Within PBEsol, the band of the antisymmetric Sn-O stretch of O bonded to Mo and three Sn (mixed with the Sn-O stretch of O bonded to Mo and Sn; the lower in wavenumber of 2 such; one mode per cell) at the reacting site after the step MoO2Cl2 → MoO2Cl* + Cl* on bare SnO2(110) in the rutile structure (A_cell = 1.3 nm²) (remark: the product may have lower forms) is found to have an avg. bond length (stretching bonds) of 2.108 Å.
Ru substituting for Al at the coincidence interface of NiAl(110) with Ru(0001) (0.93 nm² of interface per solute atom, supercell with 8:15 surface cells, rotation angle 30°, in-plane strains in Ru of -0.2% and -2.2%) was studied in RPBE (remark: not checked against measurements; an idealized interface, with no sites tried inside the Ru), where its segregation energy at the most stable site, relative to a substitutional site in bulk NiAl (negative = favorable segregation) equals -0.25 eV.
Within r2SCAN on r2SCAN+rVV10 geometries, a C atom (in C8H24N4Ta; bonded to 3 H and N; one of 8 alike) of the adsorbed product of the step N-H* + Ta(NMe2)5 → N-Ta(NMe2)4* + HNMe2 on TiN(111), with a full layer of NH in the places of the next N (coverage 1.08 per nm²) (remark: an idealized termination; the product may have lower forms; the hole is probably overscreened in this small cell) is found to have a Bader charge of C with the core hole (hole charge included) of -0.76 e and a number of electrons gained by the adsorbate on core-hole formation from Bader analysis, which overestimates the charge transfer of 0.50.
Within PBEsol, antipolar orthorhombic (Pbca) ZrO2 with N on 1.56% of the anion sites and F on 1.56% of the anion sites (unstrained Zr32O62NF supercell) (remark: not checked against measurements) is found to have a shortest axis of the pseudocubic unit cell of 5.028 Å, an intermediate pseudocubic lattice parameter of 5.080 Å and a longest cell edge in the pseudocubic setting of 5.248 Å.